DFT results

Sn3Cu2La2 (#63) | r²SCAN | elastic constant (C11): 130 GPa | elastic constant (C12): 40.7 GPa | elastic constant (C13): 57.2 GPa | elastic constant (C22): 137 GPa | elastic constant (C23): 35.9 GPa | elastic constant (C33): 121 GPa
BaIn3Ga (Cmcm) | r²SCAN | elastic constant (C11): 76.0 GPa | elastic constant (C12): 28.0 GPa | elastic constant (C13): 22.4 GPa | elastic constant (C22): 81.5 GPa | elastic constant (C23): 28.0 GPa | elastic constant (C33): 75.3 GPa
Ag3PdLa4 (#25) | r²SCAN | elastic constant (C11): 61.3 GPa | elastic constant (C12): 42.8 GPa | elastic constant (C13): 51.1 GPa | elastic constant (C22): 75.1 GPa | elastic constant (C23): 49.4 GPa | elastic constant (C33): 73.6 GPa
Tl2P2S6 (#71) | r²SCAN | elastic constant (C44): 10.4 GPa | elastic constant (C55): 7.8 GPa | elastic constant (C66): 6.1 GPa
Mn2Pt3Cu3 (Pmmm) | r²SCAN | elastic constant (C11): 256 GPa | elastic constant (C12): 142 GPa | elastic constant (C13): 150 GPa | elastic constant (C22): 248 GPa | elastic constant (C23): 153 GPa | elastic constant (C33): 228 GPa
C14H8Se2 (P21/c) | r2SCAN+rVV10 | elastic constant (C44): 9.3 GPa | elastic constant (C55): 3.9 GPa | elastic constant (C66): 8.6 GPa | elastic constant (C15): 6.5 GPa | elastic constant (C25): -0.8 GPa | elastic constant (C35): -1.4 GPa
2H-molybdenum sulfoselenide (#186) | r2SCAN+rVV10 | elastic constant (C11): 208 GPa | elastic constant (C12): 52.6 GPa | elastic constant (C13): 11.2 GPa | elastic constant (C33): 50.4 GPa | elastic constant (C44): 15.9 GPa
GaGeAsSe (#156) | r2SCAN+rVV10 | elastic constant (C11): 118 GPa | elastic constant (C12): 26.9 GPa | elastic constant (C13): 14.3 GPa | elastic constant (C33): 26.2 GPa | elastic constant (C44): 10.8 GPa | elastic constant (C14): -6.1 GPa
Ni4MnSi (#12) | r²SCAN | elastic constant (C46): -6.1 GPa
Sc6Ge2SiS3 (#12) | r²SCAN | elastic constant (C11): 188 GPa | elastic constant (C12): 41.6 GPa | elastic constant (C13): 32.2 GPa | elastic constant (C22): 137 GPa | elastic constant (C23): 72.3 GPa | elastic constant (C33): 155 GPa
ordered Bi2Se2.5S0.5 (#12) | r2SCAN+rVV10 | elastic constant (C11): 73.4 GPa | elastic constant (C12): 16.6 GPa | elastic constant (C13): 18.0 GPa | elastic constant (C22): 87.2 GPa | elastic constant (C23): 29.7 GPa | elastic constant (C33): 51.2 GPa
Sn2IrBa (#63) | r²SCAN | elastic constant (C11): 131 GPa | elastic constant (C12): 37.7 GPa | elastic constant (C13): 71.1 GPa | elastic constant (C22): 77.3 GPa | elastic constant (C23): 39.8 GPa | elastic constant (C33): 111 GPa
Ru2LaSi2N (#139) | r²SCAN | elastic constant (C11): 258 GPa | elastic constant (C12): 126 GPa | elastic constant (C13): 152 GPa | elastic constant (C33): 276 GPa | elastic constant (C44): 67.3 GPa | elastic constant (C66): 91.0 GPa
AgPt6Pd3 (#164) | r²SCAN | elastic constant (C11): 327 GPa | elastic constant (C12): 169 GPa | elastic constant (C13): 165 GPa | elastic constant (C33): 311 GPa | elastic constant (C44): 34.4 GPa | elastic constant (C14): -6.0 GPa
DyOF (R-3m) | r²SCAN | elastic constant (C11): 256 GPa | elastic constant (C12): 111 GPa | elastic constant (C13): 107 GPa | elastic constant (C33): 228 GPa | elastic constant (C44): 86.0 GPa | elastic constant (C14): 25.3 GPa
Sn3SrS4 (#6) | r2SCAN+rVV10 | elastic constant (C44): 20.3 GPa | elastic constant (C55): 19.2 GPa | elastic constant (C66): 46.2 GPa | elastic constant (C15): 3.8 GPa | elastic constant (C25): -1.4 GPa | elastic constant (C35): 6.7 GPa
MoAs2S (#12) | r²SCAN | elastic constant (C11): 114 GPa | elastic constant (C12): 27.4 GPa | elastic constant (C13): 28.4 GPa | elastic constant (C22): 154 GPa | elastic constant (C23): 52.0 GPa | elastic constant (C33): 153 GPa
Al2MgCaBa2F14 (#15) | r²SCAN | elastic constant (C44): 35.3 GPa | elastic constant (C55): 28.1 GPa | elastic constant (C66): 35.9 GPa | elastic constant (C15): -2.2 GPa | elastic constant (C25): -1.7 GPa | elastic constant (C35): 4.9 GPa
double perovskite RuTmSr2O6 | r²SCAN | elastic constant (C46): 3.3 GPa
W3ZrCs2O12 (#5) | r²SCAN | elastic constant (C11): 153 GPa | elastic constant (C12): 56.1 GPa | elastic constant (C13): 66.7 GPa | elastic constant (C22): 133 GPa | elastic constant (C23): 63.7 GPa | elastic constant (C33): 180 GPa
Ga5ZnIr6 (#71) | r²SCAN | elastic constant (C44): 95.4 GPa | elastic constant (C55): 97.3 GPa | elastic constant (C66): 96.6 GPa
V4YCa3O12 (#6) | r2SCAN+U | elastic constant (C11): 318 GPa | elastic constant (C12): 119 GPa | elastic constant (C13): 150 GPa | elastic constant (C22): 329 GPa | elastic constant (C23): 122 GPa | elastic constant (C33): 318 GPa
Ca2SrBa3S6 (#12) | r2SCAN+rVV10 | elastic constant (C46): 11.4 GPa
Bi2Y6Sb3Te (#12) | r2SCAN+rVV10 | elastic constant (C11): 149 GPa | elastic constant (C12): 20.3 GPa | elastic constant (C13): 24.4 GPa | elastic constant (C22): 116 GPa | elastic constant (C23): 58.0 GPa | elastic constant (C33): 111 GPa
Zn3Al9S16 (R3m) | r²SCAN | elastic constant (C11): 156 GPa | elastic constant (C12): 70.2 GPa | elastic constant (C13): 58.0 GPa | elastic constant (C33): 168 GPa | elastic constant (C44): 34.5 GPa | elastic constant (C14): -14.9 GPa
ScY6Te8 (#225) | r2SCAN+rVV10 | elastic constant (C11): 150 GPa | elastic constant (C12): 14.2 GPa | elastic constant (C44): 19.0 GPa
Y4Sn3 (I-43d) | r²SCAN | elastic constant (C11): 133 GPa | elastic constant (C12): 29.0 GPa | elastic constant (C44): 31.6 GPa
Sr5Ba (#189) | r²SCAN | elastic constant (C11): 23.3 GPa | elastic constant (C12): 9.9 GPa | elastic constant (C13): 2.6 GPa | elastic constant (C33): 26.1 GPa | elastic constant (C44): 6.7 GPa
AlGa2Sc2 (#43) | r²SCAN | elastic constant (C44): 58.3 GPa | elastic constant (C55): 62.3 GPa | elastic constant (C66): 45.9 GPa
Al2CuIr2CrTi2 (#115) | r²SCAN | elastic constant (C11): 332 GPa | elastic constant (C12): 73.4 GPa | elastic constant (C13): 155 GPa | elastic constant (C33): 238 GPa | elastic constant (C44): 131 GPa | elastic constant (C66): 56.2 GPa
Heusler Co2TiAl (Fm-3m) | r²SCAN | elastic constant (C11): 307 GPa | elastic constant (C12): 106 GPa | elastic constant (C44): 139 GPa
Cu2Pd3Zr2 (#12) | r²SCAN | elastic constant (C44): 90.8 GPa | elastic constant (C55): 56.6 GPa | elastic constant (C66): 75.9 GPa | elastic constant (C15): -14.3 GPa | elastic constant (C25): -1.2 GPa | elastic constant (C35): 11.1 GPa